At the DFT (PBEsol) level, interstitial N at the Σ5 (310)[001] symmetric tilt grain boundary in CsCl-type RhAl (one solute atom per 0.84 nm²) (remark: not checked against measurements) shows a most negative segregation energy from an interstitial site in bulk RhAl (negative if segregation is favoured) of -2.61 eV.